Formula, Symmetry, Functional, Unscreened free-electron (Drude) plasma energy [eV], Minimum unscreened plasma energy over polarizations [eV], Energy of the lowest-lying plasmon [eV], −Re(ε)/Im(ε) at a wavelength of 633 nm, Solar absorptivity of the opaque material [%], Visible light transmittance of a 10 nm film [%]
monoclinic Hf₂IrCu, P2₁/m, r²SCAN, 3.12, 2.96, 15.79, 0.02, 43, 26
tetragonal BaAu₄SnSb₂, P4/mmm, r²SCAN+rVV10, 4.52, 3.52, 10.97, 0.15, 39, 21